Computed values

When ordered Mg0.5Zn0.5Te (Pmn21) (+2% uniaxial strain along [100]) is calculated with r2SCAN, the energy relative to the unstrained cell is 1.981 meV/atom and the uniaxial stress, positive in tension is 1.012 GPa. When BiSnCaBaO6 (F-43m) (at 3 GPa) is calculated with r2SCAN, the calculated band gap is 0.00 eV. When GeTi3O8 (P2/m) is calculated with PBEsol, the density is 4.699 g/cm³, the mean distance to the nearest neighbour is 1.921 Å, the lattice constant a is 4.561 Å, the lattice constant b is 2.922 Å, the lattice constant c is 9.129 Å and the β of the conventional cell is 90.22 °. When GaAl2InSb3As (Pm) (+2% biaxial strain in the (001) plane) is calculated with SevenNet-l3i5 (machine-learned potential), the volume is 30.7 Å³/atom. We ran LDA on Sc2Ba2O5 (P4/mmm) (remark: doubtful) and found that its hole mass (harmonic mean over directions) is 1.090 m_e. We ran RS-DDH on Ga2BeTe4 (I-4) and found that its calculated band gap is 1.49 eV. We ran HSE06@PBE on Tl3AsSe3 (R3m) (+0.75% uniaxial strain along [1-100]) and found that its calculated band gap is 0.75 eV. Experimentally, unstrained Tl3AsSe3 (R3m) has a band gap of 1.3 eV. We ran r2SCAN on CaCrH6 (R-3) and found that its formation energy is 0.00 eV/atom.